{"compound": "tetragonal Sc₂Sr₃O₅Te", "space_group": "P4/mmm", "method": "r²SCAN+rVV10", "energy separation to the next band at the valence band maximum [eV]": 1.43, "minimum interband spacing to the next-higher band over near-edge electron states [eV]": 0.20, "minimum splitting between the top two valence bands near the VBM [eV]": 0.90, "abs(Ec↑ − Ec↓) [eV]": 0.00, "abs(Ev↑ − Ev↓) [eV]": 0.00, "mean effective mass m* of the heavier charge carrier [mₑ]": 0.68}
{"compound": "Cs2RhH5", "space_group": "P4/mmm", "method": "r²SCAN", "energy separation to the next band at the valence band maximum [eV]": 0.00, "minimum interband spacing to the next-higher band over near-edge electron states [eV]": 1.80, "minimum splitting between the top two valence bands near the VBM [eV]": 0.00, "n-type Nv*K*": 6.6}
{"compound": "K2NiF4-type distrontium titanate", "method": "r²SCAN+rVV10", "energy separation to the next band at the valence band maximum [eV]": 0.22, "minimum interband spacing to the next-higher band over near-edge electron states [eV]": 0.75, "minimum splitting between the top two valence bands near the VBM [eV]": 0.13, "abs(Ec↑ − Ec↓) [eV]": 0.00, "abs(Ev↑ − Ev↓) [eV]": 0.00, "mean effective mass m* of the heavier charge carrier [mₑ]": 1.71}
{"compound": "Y2MoO6", "space_group": "I41/acd", "method": "a calculation of effective masses (r²SCAN on HSE06's structure, without spin-orbit coupling)", "energy separation to the next band at the valence band maximum [eV]": 0.00, "minimum interband spacing to the next-higher band over near-edge electron states [eV]": 0.00, "minimum splitting between the top two valence bands near the VBM [eV]": 0.00, "abs(Ec↑ − Ec↓) [eV]": 0.00, "abs(Ev↑ − Ev↓) [eV]": 0.00}